Computed values

Formula, Symmetry, Functional, Calculated band gap [eV]
Mg3HgSe2Te2, Amm2, sX-LDA, 1.38